Formula  System  Theory  Remark  Ground-state Bader charge of F [e]  Atoms-in-molecules (AIM) charge on F with the core vacancy present and its charge counted [e]
β-Si₃N₄ (0001) covered by 6.0 F and 6.0 NH per square nanometre  surface F atom (bonded to Si, and to Al of the adsorbate; 0.1 Å above the adsorbate-free surface's top heavy atom) beside reacted AlEt3 (split into C4H10AlF (with F from the slab, on F) and C2H5 (on Si)), coverage 0.67 per nm²  r²SCAN on r²SCAN+rVV10 geometries  other products may be lower  -0.90  -0.10